Computed values

O vacancy with added 2 H near the interface of SiO2 on the polar faces of 4H-SiC, 2.6 Å into a-SiO2 from interface 1 (a-SiO2 on Si-face (0001) 4H-SiC) by HSE06 hybrid DFT (remark: one site in one model; not checked against measurements) => binding energy (positive if bound) relative to 2 separate atoms of interstitial H 4.1 Å into the amorphous SiO2 (Fermi level at mid-gap of 4H-SiC) 2.54 eV, binding energy (positive if bound) relative to 2 separate atoms of interstitial H 4.1 Å into the amorphous SiO2 (Fermi level at the CBM of 4H-SiC) 2.66 eV